First-principles data

Task: estimate the HSE06 (relaxed in HSE06) result for a single H2O inserted as an intact molecule or an OH pair into a low-density (4.75 g/cm³) a-InGaZnO₄ model (at a site beside a void where it rests at charge 0 as two hydroxyls, with O bonded to Zn at 2.03 Å, Zn at 2.07 Å, In at 2.20 Å, and O bonded to Zn at 1.95 Å, In at 2.19 Å) (remark: a learned potential made the glass; not checked against measurements, and a related check on crystals missed; one site in one model; includes a lasting rearrangement of the glass).
Answer: E(2 OH) − E(intact molecule) -0.26 eV